First-principles data

formula; system; method; remark; result
H-covered Si(001)-2×1; reaction CH3(g) + H* → CH4(g) (abstraction by a radical) at a surface Ge atom next to Si, 2.36 nm² cell; r2SCAN+rVV10; -; "μ_z(TS) − μ_z(initial surface) per cell with z pointing out of the surface 0.07 e Å; transition-state Hirshfeld charge of the reacting germanium atom 0.05 e; transition-state Hirshfeld charge of the reacting hydrogen atom -0.05 e; transition-state Hirshfeld charge of the reacting carbon atom -0.10 e; outward dipole moment change Δμ per cell after the reaction step, relative to the surface before it, excluding any gas-phase product -0.01 e Å"
decomposition of adsorbed SiBr2I to adsorbed SiBr2 and adsorbed I on silicon-terminated HfSi(210) (indexed with b < c < a); -; harmonic transition-state theory on r2SCAN+rVV10//rev-vdW-DF2; the same calculation in rev-vdW-DF2 missed its lab check on barriers; "lg(k_fwd/s⁻¹) at 200 °C 11.9; lg(k_fwd/s⁻¹) at 300 °C 12.0; lg(k_fwd/s⁻¹) at 400 °C 12.1; base-10 logarithm of the per-site reverse rate constant in s⁻¹ at 300 °C and unit coverages 9.1"